DFT results

CsHf2S4 [P2_1/m]
functional: r²SCAN
formation energy per atom: -1.84 eV atom⁻¹

K2PdSi5S12 [P4/n]
functional: r²SCAN
shear modulus μ: 10 GPa
Young's modulus: 25 GPa

ZnPtO3 [R-3]
functional: HSE06
theoretical minimum direct band gap: 3.46 eV
theoretical Eg (with SOC): 3.32 eV

Y5HfN6 [C2/m]
functional: r²SCAN
cell volume per atom: 14.0 Å^3/atom

GaMoTe2Se [R3m]
functional: r2SCAN+rVV10
theoretical electronic band gap: 0.69 eV

Li4CaW3O12 [P2/c]
functional: r²SCAN
magnetic moment: 0.00 Bohr magnetons per atom

Mg2Ga4O2S5Cl2 [P-3m1]
functional: r2SCAN+rVV10
cell volume per atom: 18.6 Å^3/atom

HfNiGe [F-43m]
functional: r²SCAN
D_calc: 10.45 g cm⁻³
energy above the convex hull of competing phases: -103 meV/atom
E_coh: 5.77 eV atom⁻¹

Cu2HgZn5Al2Te10 [C2]
functional: DD-RSH-CAM with spin-orbit coupling
theoretical electronic band gap: 2.05 eV

ordered HgSe0.75S0.25 [I-42m]
functional: r2SCAN+rVV10
magnetic moment: 0.00 Bohr magnetons per atom

LiMnP3O9 [P-6c2]
functional: r2SCAN+U
formation energy per atom: -2.42 eV atom⁻¹

MgBeSe2 [I-42d], As atom occupying a Se lattice site
functional: the study of a defect (r2SCAN, against HSE06's band edges)
defect formation energy for a midgap Fermi level, minimized over the allowed atomic chemical potentials: 0.91 eV